r2SCAN+U predicts that TiOF2 [I4122, No. 98] (element: K) has a calculated electronic band gap with the voids filled by K atoms of 0.87 eV. r2SCAN+U predicts that PbTiF6 [Fm-3m, No. 225] (element: K) has a calculated electronic band gap with the voids filled by K atoms of 1.90 eV.